Calculated properties

* In7AsSb6 (space group I-4m2), neutral As-on-In antisite (site 2 of 4), 28-atom cell, from the pure elements: DFT-LDA (remark: doubtful: it includes the strain energy of another functional's geometry) formation energy 1.42 eV
* HfNi4Si2 (space group P42/mnm), Sn substituting for Si, 1 in 8: GAM density of states within about 0.4 eV of the Fermi level 0.751 states/eV per atom
* rock-salt CdS (space group Fm-3m), Sc incorporated on the Cd sublattice (Sc_Cd), 1/16 substitution: r2SCAN meta-GGA (remark: doubtful) net spin moment of the cell 0.750 μB, largest spin moment on one atom 0.032 μB
* barium palladium phosphide (BaPdP) (space group I4_1md), (100) surface plane, film 6.6 angstroms in thickness: HSE06 hybrid DFT work function 3.17 eV
* ScAgSe2 (space group R3m), S substituting for Se (6-fold site), 1 in 14: r2SCAN meta-GGA calculated widest gap near the Fermi level 1.200 eV, calculated gap between filled and empty levels 1.200 eV
* SrLaCo intermetallic (space group Cmcm), (001) surface plane, film 3.9 angstroms in thickness: r2SCAN+SOC density of states within about 0.2 eV of the Fermi level 0.935 states/eV per atom
* Zr3Ti2Ag (space group P4/mmm): EAM (force field) shear modulus (Hill average) 30.43 GPa, Young's modulus (Hill average) 83.34 GPa, elastic constant C11 161.6 GPa, elastic constant C12 66.58 GPa, elastic constant C13 99.57 GPa, elastic constant C33 109.9 GPa
* Ba3La4N4Se4Sr (space group P1): r2SCAN meta-GGA volume 29.7 Å³ per atom
* vanadium nitride (V4N3), (100) surface slab, thickness ≈ 8 Å, Cr substituted for the outermost V: PBEsol+DMFT calculated band gap 0.00 eV
* Y2IrNi intermetallic (space group P2_1/m), (010) surface plane, film 4.1 angstroms in thickness: HISS+SOC (remark: doubtful: it includes the strain energy of another functional's geometry) surface energy 1.42 J/m²
* TaNb2W5 intermetallic (space group I4/mmm), neutral vacant Nb site (Va_Nb), 32 atoms per supercell, pure elements as reference: DFT (PBEsol) formation energy 5.13 eV
* half-Heusler GePtTi (space group F-43m): PBEsol+DMFT largest lasting moment of a d shell in the paramagnet 0.020 μB, largest instantaneous moment of a d shell 1.574 μB
* CIn6P2 (space group P-1): PET-MAD-S 1.6 (machine-learned potential) volume 21.7 Å³ per atom
* La3Bi2S (space group P-3m1), (11-20) surface, 4.5 Å film: HISS work function 2.91 eV
* MgRuGa intermetallic (space group Amm2): r2SCAN meta-GGA formation energy -0.26 eV per atom
* HfPt2 (space group I4/mmm): DFT (PBEsol) density of states within about 0.2 eV of the Fermi level 0.580 states/eV per atom, mean Fermi velocity 4.131 10⁵ m/s, shear modulus (Hill average) 45.52 GPa, Young's modulus (Hill average) 127.6 GPa, elastic constant C11 240.3 GPa, elastic constant C12 231.5 GPa